First-principles data

| Formula | Symmetry | Case | Method | Remark | Harmonic frequency calculated in the 96-atom host supercell with one k-point [1/cm] |
|---|---|---|---|---|---|
| 4H-SiC | P63mc | B on Si's site next to Ga on Si's site, 4H polytype, charge -1, C1 symmetry, local vibrational mode: the 2nd highest of 3, in a phonon gap | HSE06 at r²SCAN's lattice | its lab check passed, but had no case like this | 715 |